Computed values

rhombohedral Al2In3P5 [R3m] by GGA-PBE -> effective mass of electrons 0.10 m_e
rhombohedral silver sulfide iodide [R3] by vdW-DF-cx -> effective mass of electrons 0.18 m_e
orthorhombic titanium orthosilicate [Cmmm] by WC -> effective mass of electrons 0.82 m_e
rhombohedral LuCsS2 [R-3m] by DFT-LDA -> effective mass of electrons 0.45 m_e
monoclinic Hf2SnZrSi2O12 [C2], [010] axis strained by -3%, remaining dimensions unchanged by GGA-PBE -> effective mass of electrons 0.86 m_e
monoclinic GeSi3O8 [C2/m] by LDA (VWN) -> effective mass of electrons 0.47 m_e
ScGaN2 [P3m1], +4.5% biaxial strain in the (11-20) plane by LDA (VWN) -> effective mass of electrons 0.21 m_e
Zn3SeTe2 [I-4m2] by mBJ -> effective mass of electrons 0.18 m_e
LuYSc2O6 [P4/mmm], on the lattice of LuYAl2O6 by AM05 -> effective mass of electrons 0.45 m_e
monoclinic HfCdSi2O7 [C2], (100) plane strained biaxially by -2.4% by GGA-PBE -> effective mass of electrons 0.49 m_e
SnSi5C6 [P31m] by GFN1-xTB (tight binding) -> effective mass of electrons 0.61 m_e
monoclinic Ga4As3P [Cm], (001) plane strained biaxially by -3% by GGA-PBEsol -> effective mass of electrons 0.15 m_e; vs measured: GaP0.25As0.75 (alloy, F-43m): electron mass = 0.15 m_e (5.7e+18 carriers per cm³, 300 K, n-type, reflectivity and Faraday rotation)
cubic BST50 [Fm-3m], -1% uniaxial deformation along [110] by GGA-PBE -> effective mass of electrons 0.59 m_e
rhombohedral ZnMg4S2Te3 [R3m] by SCAN (remark: doubtful) -> effective mass of electrons 0.20 m_e
orthorhombic scandium tantalate [Cmc21], at 5 GPa by r2SCAN meta-GGA (remark: doubtful) -> effective mass of electrons 2.00 m_e
hexagonal Ge3Si3N8 [P-6], (0001) plane strained biaxially by -1.5% by GGA-PBEsol -> effective mass of electrons 0.38 m_e
α-silicon nitride, (0001) plane strained biaxially by -1% by GGA-PBEsol -> effective mass of electrons 0.68 m_e; vs measured: Si3N4 (amorphous): electron mass = 0.5 m_e (film, approximate value)
monoclinic CoIn2Ag3O6 [C2/m] by r2SCAN meta-GGA -> effective mass of electrons 0.41 m_e
tetragonal TiHfSr2O6 [I4/m], (001) plane strained biaxially by +2.4% by GGA-PBEsol -> effective mass of electrons 0.71 m_e
monoclinic Sn5MgO6 [Cm] by r²SCAN+D3(BJ) -> effective mass of electrons 0.33 m_e
orthorhombic InCuPI [I212121], strained +1.5% in shear between [010] and [001] by GGA-PBE (remark: doubtful: the gap is so narrow that the bands may be inverted) -> effective mass of electrons 0.06 m_e
anatase-type tin dioxide [I41/amd] by r2SCAN meta-GGA -> effective mass of electrons 0.25 m_e; vs measured: SnO2 (P42/mnm): electron mass = 0.3 m_e (density-of-states)
monoclinic InKP2S7 [C2], (001) plane strained biaxially by -1.5% by DFT-LDA -> effective mass of electrons 1.16 m_e
vacancy-ordered double perovskite cesium platinum iodide by GGA-PBE -> effective mass of electrons 0.45 m_e